1. Li2BiSbSe4 in P21/m: r2SCAN+rVV10 volume 26 Å^3/atom
2. PtSiS in P213, #198: r2SCAN+rVV10 volume 16 Å^3/atom
3. strontium dithionate in R-3m, #166: DFT (r2SCAN) volume 14 Å^3/atom
4. Be3BN in R-3m, #166: DFT (PBEsol) volume 8 Å^3/atom
5. V4P3S in Pmm2, #25: DFT (r2SCAN) volume 14 Å^3/atom
6. Ag2NiTeO6 in R3, #146: r2SCANh volume 12 Å^3/atom
7. MgAlSiP3 in Cm, #8: DFT (r2SCAN) volume 21 Å^3/atom
8. PoO(SeO3) in Pmc21, #26: r2SCAN+rVV10 volume 14 Å^3/atom